compound	theory	remark	energy relative to the fluorite structure [meV/atom]
tetragonal TiH2	LDA (VWN)	doubtful: it includes the strain energy of another functional's geometry	-2.27